{"formula": "ZnNiOS", "sg": "P63mc", "xc": "r²SCAN", "average Bader charge of Zn [e]": 1.04, "average Bader charge of Ni [e]": 1.15, "average Bader charge of O [e]": -1.21, "average Bader charge of S [e]": -0.98}